| compound | symmetry | case | functional | result |
|---|---|---|---|---|
| 4H-silicon carbide | - | Ir in an interstitial position, spin-1/2 defect in the 0 charge state, near-C1 symmetry, 4H host | PBEsol on HSE06 geometries | summed spin population Σρ(C) 0.55 electrons; summed spin population Σρ(Ir) 0.22 electrons; summed spin population Σρ(Si) 0.24 electrons |
| C | Fd-3m | Li on C's site, charge -2, spin 1/2, about C3v symmetry | PBEsol on HSE06 geometries | summed spin population Σρ(C) 0.91 electrons; summed spin population Σρ(Li) 0.09 electrons |